{"formula": "tetragonal NbTa2O3", "sg": "P4/mmm", "xc": "DFT (r2SCAN)", "shear modulus [GPa]": 172, "Young's modulus [GPa]": 427}
{"formula": "K2MgB4N4H20", "sg": "I41/a", "xc": "DFT (r2SCAN)", "shear modulus [GPa]": 6, "Young's modulus [GPa]": 15}
{"formula": "tetragonal Sc2YSi2", "sg": "I4/mmm", "xc": "DFT (r2SCAN)", "shear modulus [GPa]": 50, "Young's modulus [GPa]": 125}
{"formula": "tetragonal Hg3Re3Hf5", "sg": "P4/nmm", "xc": "DFT (r2SCAN)", "shear modulus [GPa]": 59, "Young's modulus [GPa]": 155}